We ran DFT (PBEsol) on orthorhombic Rb2PdF3Br (space group Amm2) and found that its lowest optical phonon at the zone centre (negative if imaginary) is 48.82 cm⁻¹.
When monoclinic V-Ni compound VNi5 (space group C2/m) (+0.5% uniaxial strain along [001]) is calculated with PET-OMat-S (machine-learned potential), the lowest optical phonon at the zone centre (negative if imaginary) is 172.6 cm⁻¹.
When NbCdGa2 (space group P4/mmm) (on the lattice of HfCdGa2) is calculated with hybrid DFT (HSE06), the computed band gap is 0.00 eV.
When tetragonal Ga4AsPSb2 (space group I-4) (+0.5% uniaxial strain along [100]) is calculated with hybrid DFT (HSE06), the computed band gap is 1.21 eV.
We ran MACE-MPA-0 (machine-learned potential) on hexagonal Nb4InAlC2 (niobium indium aluminum carbide) (space group P-6m2) and found that its bulk modulus is 156 GPa.
We ran hybrid DFT (HSE06) on tetragonal Hf-Co-Al compound Hf4CoAl (space group I422) and found that its volume is 19.0 Å³ per atom.
When monoclinic Rb2BaCd2O4 (rubidium barium cadmium oxide) (space group C2/m) is calculated with DFT (r2SCAN), the volume is 21.2 Å³ per atom.
When tetragonal SrCo2As2 (strontium cobalt arsenide) (space group I4/mmm) is calculated with DFT (PBEsol), the volume is 17.4 Å³ per atom.
When monoclinic Pb2Cd2S3Te (space group Cm) (+1.6% uniaxial strain along [010]) is calculated with PET-MAD-S 1.6 (machine-learned potential) (remark: doubtful: the cells may differ in a second way, such as a distortion that only some of them made, so their differences needn't come from the stated change), the lowest optical phonon at the zone centre (negative if imaginary) is 32.48 cm⁻¹.
We ran DFT-LDA on tetragonal Mo-Pt-Ag compound MoPt2Ag (space group P4/mmm) (remark: doubtful: it includes the strain energy of another functional's geometry) and found that its formation energy is -0.25 eV per atom.
When LiNbO3-type zinc metagermanate (space group R3c) (+2% uniaxial strain along [11-20]) is calculated with r2SCAN+D3(BJ), the mean electronic relative permittivity is 4.340 and the long-wavelength refractive index (mean over directions) is 2.083.
We ran PET-MAD-S 1.6 (machine-learned potential) on orthorhombic MgLuAlO4 (magnesium lutetium aluminum oxide) (space group Imma) (-1% uniaxial strain along [010]) and found that its volume is 11.4 Å³ per atom.
When cubic V-Ru-Ir-Ga compound VRuIrGa (space group F-43m) is calculated with v2-sregTM, the computed band gap is 0.00 eV.
We ran TM on tetragonal Pd-Zn-Al compound Pd4Zn3Al (space group I4/mmm) (remark: doubtful: the cell isn't fully relaxed) and found that its formation energy is -0.64 eV per atom.
We ran DFT (r2SCAN) on GaAl3PAs3 (space group Amm2) (+1.5% biaxial strain in the (001) plane) (remark: without LO-TO splitting) and found that its highest zone-center phonon is 402 cm⁻¹.
When trigonal Pt-Cu-Al compound PtCu2Al2 (space group P3m1) is calculated with hybrid DFT (HSE06), the volume is 14.9 Å³ per atom.